We ran DFT-LDA on V3Se2 [I4/mmm] and found that its electronic DOS in a window of about ±0.2 eV centered on the Fermi energy is 0.706 states/eV per atom, its polycrystalline shear modulus in the Voigt-Reuss-Hill approximation is 37.59 GPa, its Hill-averaged Young's modulus is 96.26 GPa, its c11 is 278.6 GPa, its c12 is 83.72 GPa and its c13 is 17.68 GPa.
We ran HSE06 hybrid DFT on Au4PdY [F-43m, No. 216] and found that its electronic DOS in a window of about ±0.2 eV centered on the Fermi energy is 0.482 states/eV per atom.
We ran N12 on Ni2Ta2Y [I4/mmm, No. 139] and found that its electronic DOS in a window of about ±0.2 eV centered on the Fermi energy is 1.435 states/eV per atom.
We ran vdW-DF3-opt2 on Pt3GeSi2 [Cm, No. 8] and found that its electronic DOS in a window of about ±0.2 eV centered on the Fermi energy is 0.381 states/eV per atom.
When Ta2Nb2CN3 [P3m1, No. 156] is calculated with optPBE-vdW, the electronic DOS in a window of about ±0.2 eV centered on the Fermi energy is 0.532 states/eV per atom.
When Ti2Pt2Cu2InAl [P-4m2] is calculated with DFT-LDA, the electronic DOS in a window of about ±0.2 eV centered on the Fermi energy is 0.439 states/eV per atom.
We ran r²SCAN+D3(BJ) on Hf2Au3Li [P4mm] (on the lattice of Hf2Au3Cu) and found that its electronic DOS in a window of about ±0.2 eV centered on the Fermi energy is 0.467 states/eV per atom.
We ran r2SCAN meta-GGA on AlNiCuMg [F-43m, No. 216] (on the lattice of MgPtNiAl) and found that its electronic DOS in a window of about ±0.2 eV centered on the Fermi energy is 0.361 states/eV per atom, its average band velocity magnitude at EF is 8.686 10⁵ m/s, its maximum local spin moment is 0.000 Bohr magnetons, its polarization-averaged intraband plasma energy is 7.324 eV and its (ρλ)_avg over directions is 8.216 10⁻¹⁶ Ω m².
When VNb2N3 [Cm] is calculated with AM05, the electronic DOS in a window of about ±0.2 eV centered on the Fermi energy is 0.171 states/eV per atom.
We ran r²SCAN+rVV10 on RhMoZrHf [F-43m, No. 216] and found that its electronic DOS in a window of about ±0.2 eV centered on the Fermi energy is 0.768 states/eV per atom and its average band velocity magnitude at EF is 4.184 10⁵ m/s.
When ZrHfCa2As4 [P2/m, No. 10] (on the lattice of Ca2HfZrP4) is calculated with LAK, the electronic DOS in a window of about ±0.2 eV centered on the Fermi energy is 0.106 states/eV per atom.
When Al2Ga2N3As [P3m1, No. 156] (at 20 GPa) is calculated with HSE06 hybrid DFT, the electronic DOS in a window of about ±0.2 eV centered on the Fermi energy is 0.086 states/eV per atom.
We ran DFT (PBEsol) on Pb2AsI [R3m, No. 160] (on the lattice of Ca2AsI) and found that its electronic DOS in a window of about ±0.2 eV centered on the Fermi energy is 0.058 states/eV per atom.
When Ga3BAsSb2P [Pm, No. 6] is calculated with DFT (PBEsol), the electronic DOS in a window of about ±0.2 eV centered on the Fermi energy is 0.074 states/eV per atom, the polycrystalline shear modulus in the Voigt-Reuss-Hill approximation is 42.41 GPa, the Hill-averaged Young's modulus is 105.7 GPa, the Poisson's ratio (Voigt–Reuss–Hill average) is 0.246, the empirical-model Hv is 6.404 GPa and the longitudinal acoustic velocity (polycrystalline average) is 4.826 km/s.
When La3AlC [Pm-3m] is calculated with DFT (PBEsol), the electronic DOS in a window of about ±0.2 eV centered on the Fermi energy is 0.796 states/eV per atom, the polarization-averaged intraband plasma energy is 3.049 eV and the (ρλ)_avg over directions is 20.45 10⁻¹⁶ Ω m².
We ran HSE06 hybrid DFT on ZnAgCu2 [P4/mmm, No. 123] (on the lattice of Pd2AgZn) and found that its electronic DOS in a window of about ±0.2 eV centered on the Fermi energy is 0.280 states/eV per atom and its average band velocity magnitude at EF is 10.93 10⁵ m/s.